Calculated properties

## BaMg₂Sn₂ in #129, p-type conduction
r2SCAN with spin–orbit coupling results
remark: The undoped crystal's own electrons and holes change the coefficient by 10 μV/K or more up to 10²¹ per cm³ at 300 K, up to 10²¹ at 600 K and up to 10²¹ at 900 K, and the second set's often at heavier doping and lower temperature too. Those values, of which some even have their sign reversed, hang on the overlap, and on giving electrons and holes the same relaxation time. r2SCAN can close a real gap. HSE06 gives these bands no gap
thermopower S with 1e+20 carriers/cm³ at 300 K: 4 μV/K

## beta-K2Te2 in P63/mmc, holes
HSE06 with spin–orbit coupling results
thermopower S with 1e+21 carriers/cm³ at 300 K: 32 μV/K

## PbBi₄Te₇ in #164, p-type conduction
HSE06 with spin–orbit coupling results
thermopower S with 1e+21 carriers/cm³ at 300 K: 19 μV/K

## lanthanum monosilicate in #15, CB electrons
r2SCAN with spin–orbit coupling results
thermopower S with 1e+21 carriers/cm³ at 300 K: -1 μV/K

## WGe2 in Pnma, electrons
r2SCAN with spin–orbit coupling results
remark: The undoped crystal's own electrons and holes change the coefficient by 10 μV/K or more up to 10²⁰ per cm³ at 300 K, up to 10²¹ at 600 K and up to 10²¹ at 900 K, and the second set's often at heavier doping and lower temperature too. Those values, of which some even have their sign reversed, hang on the overlap, and on giving electrons and holes the same relaxation time. HSE06 gives these bands no gap
thermopower S with 1e+18 carriers/cm³ at 300 K: 7 μV/K
thermopower S with 1e+19 carriers/cm³ at 300 K: 7 μV/K
thermopower S with 1e+20 carriers/cm³ at 300 K: 5 μV/K

## nevskite (bismuth monoselenide), CB electrons
HSE06 with spin–orbit coupling results
thermopower S with 1e+21 carriers/cm³ at 300 K: -21 μV/K

## LuCuS2 in P3m1, holes
HSE06 with spin–orbit coupling results
thermopower S with 1e+18 carriers/cm³ at 300 K: 550 μV/K
thermopower S with 1e+19 carriers/cm³ at 300 K: 356 μV/K
thermopower S with 1e+20 carriers/cm³ at 300 K: 187 μV/K
thermopower S with 1e+21 carriers/cm³ at 300 K: 58 μV/K

## Sr₂ZnZrS₅ in #36, p-type conduction
HSE06 with spin–orbit coupling results
thermopower S with 1e+21 carriers/cm³ at 300 K: 48 μV/K

## Sr₂BiGaO₆ in #87, p-type conduction
HSE06 with spin–orbit coupling results
thermopower S with 1e+18 carriers/cm³ at 300 K: 732 μV/K
thermopower S with 1e+19 carriers/cm³ at 300 K: 535 μV/K
thermopower S with 1e+20 carriers/cm³ at 300 K: 343 μV/K
thermopower S with 1e+21 carriers/cm³ at 300 K: 170 μV/K

## köttigite (Zn₃(AsO₄)₂·8H₂O), p-type conduction
HSE06 with spin–orbit coupling results
remark: The holes are so heavy that they may hop rather than move in bands, which the calculation assumes
thermopower S with 1e+18 carriers/cm³ at 300 K: 708 μV/K
thermopower S with 1e+19 carriers/cm³ at 300 K: 510 μV/K
thermopower S with 1e+20 carriers/cm³ at 300 K: 313 μV/K
thermopower S with 1e+21 carriers/cm³ at 300 K: 121 μV/K

## BaHgSn in P63/mmc, holes
r2SCAN with spin–orbit coupling results
remark: The undoped crystal's own electrons and holes change the coefficient by 10 μV/K or more up to 10²⁰ per cm³ at 300 K, up to 10²⁰ at 600 K and up to 10²⁰ at 900 K, and the second set's often at heavier doping and lower temperature too. Those values, of which some even have their sign reversed, hang on the overlap, and on giving electrons and holes the same relaxation time. r2SCAN can close a real gap
thermopower S with 1e+18 carriers/cm³ at 300 K: 1 μV/K

## BaSrZrSnO₆ in #216, CB electrons
HSE06 with spin–orbit coupling results
thermopower S with 1e+18 carriers/cm³ at 300 K: -412 μV/K
thermopower S with 1e+19 carriers/cm³ at 300 K: -234 μV/K
thermopower S with 1e+20 carriers/cm³ at 300 K: -121 μV/K

## alpha-AuSe in C2/m, holes
r2SCAN with spin–orbit coupling results
remark: The undoped crystal's own electrons and holes change the coefficient by 10 μV/K or more up to 10²¹ per cm³ at 300 K, up to 10²¹ at 600 K and up to 10²¹ at 900 K, and the second set's often at heavier doping and lower temperature too. Those values, of which some even have their sign reversed, hang on the overlap, and on giving electrons and holes the same relaxation time. r2SCAN can close a real gap. HSE06 gives these bands no gap
thermopower S with 1e+18 carriers/cm³ at 300 K: -4 μV/K
thermopower S with 1e+19 carriers/cm³ at 300 K: -4 μV/K

## KH₃F₄ in #167, p-type conduction
HSE06 with spin–orbit coupling results
remark: The holes are so heavy that they may hop rather than move in bands, which the calculation assumes
thermopower S with 1e+18 carriers/cm³ at 300 K: 872 μV/K
thermopower S with 1e+19 carriers/cm³ at 300 K: 674 μV/K
thermopower S with 1e+20 carriers/cm³ at 300 K: 475 μV/K
thermopower S with 1e+21 carriers/cm³ at 300 K: 278 μV/K

## Bi₁₀O₁₂(SeO₄)₃ in #5, CB electrons
HSE06 with spin–orbit coupling results
thermopower S with 1e+21 carriers/cm³ at 300 K: -16 μV/K

## CaSO4·2H2O in C2/c, holes
HSE06 with spin–orbit coupling results
remark: The holes are so heavy that they may hop rather than move in bands, which the calculation assumes
thermopower S with 1e+18 carriers/cm³ at 300 K: 814 μV/K
thermopower S with 1e+19 carriers/cm³ at 300 K: 616 μV/K
thermopower S with 1e+20 carriers/cm³ at 300 K: 417 μV/K
thermopower S with 1e+21 carriers/cm³ at 300 K: 219 μV/K

## zirconium(I) bromide in #166, CB electrons
r2SCAN with spin–orbit coupling results
remark: The undoped crystal's own electrons and holes change the coefficient by 10 μV/K or more up to 10²¹ per cm³ at 300 K, up to 10²¹ at 600 K and up to 10²¹ at 900 K, and the second set's often at heavier doping and lower temperature too. Those values, of which some even have their sign reversed, hang on the gap, and on giving electrons and holes the same relaxation time. r2SCAN usually makes a gap too narrow. HSE06 gives these bands a gap of 0.13 eV
thermopower S with 1e+18 carriers/cm³ at 300 K: 9 μV/K
thermopower S with 1e+19 carriers/cm³ at 300 K: 3 μV/K

## SrCd2P2 in P-3m1, electrons
HSE06 with spin–orbit coupling results
thermopower S with 1e+18 carriers/cm³ at 300 K: -235 μV/K
thermopower S with 1e+19 carriers/cm³ at 300 K: -96 μV/K
thermopower S with 1e+20 carriers/cm³ at 300 K: -67 μV/K

## hexagonal Cs₂NaGaF₆, p-type conduction
HSE06 with spin–orbit coupling results
remark: The holes are so heavy that they may hop rather than move in bands, which the calculation assumes
thermopower S with 1e+18 carriers/cm³ at 300 K: 796 μV/K
thermopower S with 1e+19 carriers/cm³ at 300 K: 598 μV/K
thermopower S with 1e+20 carriers/cm³ at 300 K: 400 μV/K
thermopower S with 1e+21 carriers/cm³ at 300 K: 202 μV/K

## boron trisulfide in #14, CB electrons
r2SCAN with spin–orbit coupling results
thermopower S with 1e+18 carriers/cm³ at 300 K: -513 μV/K
thermopower S with 1e+19 carriers/cm³ at 300 K: -316 μV/K
thermopower S with 1e+20 carriers/cm³ at 300 K: -133 μV/K
thermopower S with 1e+21 carriers/cm³ at 300 K: -20 μV/K

## Bi₃ScSe₆ in #11, CB electrons
r2SCAN with spin–orbit coupling results
remark: The undoped crystal's own electrons and holes change the coefficient by 10 μV/K or more up to 10¹⁹ per cm³ at 600 K and up to 10¹⁹ at 900 K, and the second set's often at heavier doping and lower temperature too. Those values hang on the gap, and on giving electrons and holes the same relaxation time. r2SCAN usually makes a gap too narrow. HSE06 gives these bands a gap of 0.56 eV
thermopower S with 1e+21 carriers/cm³ at 300 K: -2 μV/K

## TaPtS₅ in #63, p-type conduction
r2SCAN with spin–orbit coupling results
remark: The undoped crystal's own electrons and holes change the coefficient by 10 μV/K or more up to 10²⁰ per cm³ at 300 K, up to 10²¹ at 600 K and up to 10²¹ at 900 K, and the second set's often at heavier doping and lower temperature too. Those values hang on the overlap, and on giving electrons and holes the same relaxation time. r2SCAN can close a real gap. HSE06 gives these bands no gap
thermopower S with 1e+21 carriers/cm³ at 300 K: 8 μV/K

## Ba₂Mg₂Sb₃ in #12, CB electrons
r2SCAN with spin–orbit coupling results
remark: The undoped crystal's own electrons and holes change the coefficient by 10 μV/K or more up to 10¹⁹ per cm³ at 600 K and up to 10¹⁹ at 900 K, and the second set's often at heavier doping and lower temperature too. Those values, of which some even have their sign reversed, hang on the gap, and on giving electrons and holes the same relaxation time. r2SCAN usually makes a gap too narrow. HSE06 gives these bands a gap of 0.68 eV
thermopower S with 1e+21 carriers/cm³ at 300 K: -8 μV/K

## tetragonal platinous oxide, CB electrons
HSE06 with spin–orbit coupling results
thermopower S with 1e+18 carriers/cm³ at 300 K: -639 μV/K
thermopower S with 1e+19 carriers/cm³ at 300 K: -441 μV/K
thermopower S with 1e+20 carriers/cm³ at 300 K: -247 μV/K
thermopower S with 1e+21 carriers/cm³ at 300 K: -84 μV/K